First-principles data

Crystal & System & Functional & Remark & Result \\
\hline
isolated neutral Cd–Pt atom pair & lowest state found, referenced to the free atoms & scalar-relativistic CCSD(T) & not checked against measurements; lacks spin-orbit coupling, which matters here & interatomic potential at 1.8 Å 7.232 eV; interatomic potential at 2 Å 1.529 eV \\
an isolated pair of neutral V and Sr atoms & lowest electronic state found, relative to the separate atoms & scalar-relativistic r2SCAN & not checked against measurements & interatomic potential at 0.6 Å 854.8 eV; interatomic potential at 0.7 Å 514.9 eV; interatomic potential at 0.8 Å 314.5 eV \\
isolated neutral H–Sr atom pair & lowest state found, referenced to the free atoms & scalar-relativistic r2SCAN & not checked against measurements & interatomic potential at 0.6 Å 65.42 eV; interatomic potential at 0.7 Å 40.73 eV; interatomic potential at 0.8 Å 26.36 eV; interatomic potential at 0.9 Å 17.34 eV; interatomic potential at 1 Å 11.46 eV; interatomic potential at 1.1 Å 7.478 eV \\
isolated neutral Ag–Ir atom pair & lowest state found, referenced to the free atoms & scalar-relativistic ωB97M-V & not checked against measurements & interatomic potential at 0.9 Å 433.8 eV; interatomic potential at 1 Å 266.9 eV \\
isolated neutral Zn–Hf atom pair & lowest state found, referenced to the free atoms & scalar-relativistic Hartree-Fock & not checked against measurements & interatomic potential at 0.8 Å 424.0 eV; interatomic potential at 0.9 Å 253.4 eV \\
an isolated pair of neutral Si and Rb atoms & lowest electronic state found, relative to the separate atoms & scalar-relativistic MP2 & not checked against measurements & interatomic potential at 2.2 Å 1.379 eV; interatomic potential at 2.4 Å -0.052 eV; interatomic potential at 2.6 Å -0.895 eV \\
isolated neutral Y–Hg atom pair & lowest state found, referenced to the free atoms & scalar-relativistic ωB97M-V & not checked against measurements & interatomic potential at 1.4 Å 50.84 eV; interatomic potential at 1.5 Å 34.88 eV; interatomic potential at 1.6 Å 24.20 eV; interatomic potential at 1.8 Å 11.93 eV; interatomic potential at 2 Å 5.973 eV; interatomic potential at 2.2 Å 2.870 eV \\
isolated neutral Ba–Pb atom pair & lowest state found, referenced to the free atoms & scalar-relativistic r2SCAN & not checked against measurements; lacks spin-orbit coupling, which matters here & interatomic potential at 2 Å 8.433 eV; interatomic potential at 2.2 Å 3.310 eV; interatomic potential at 2.4 Å 0.863 eV; interatomic potential at 2.6 Å -0.497 eV; interatomic potential at 2.8 Å -1.175 eV \\